DFT results

According to LDA, GeO<sub>6</sub>Si<sub>2</sub> (C222) (biaxial ε<sub>∥</sub> = +1%, (001) plane) has a volume of 14.5 Å³ per atom.

At the SCAN level, LuOs2Si2 (I4/mmm) shows a density of states within about 0.2 eV of the Fermi level of 0.598 states/eV per atom.